Calculations on As3 Cd3 S2 Sc3 Se1 (Cm, monoclinic) with LDA yield a ΔEf of -0.79 eV/atom.
With rVV10, we obtain for S5 Se1 W2 Zr1 (Cm, monoclinic) ((001) biaxial strain, ε = +1.5%) an E_strained − E_unstrained of 3.174 meV atom⁻¹ and an average in-plane normal stress (+ tensile, − compressive) of 1.582 GPa.